Simulation summary

SrCoPH (P4/nmm); r2SCAN meta-GGA; electronic DOS at the Fermi energy 0.24 per eV per atom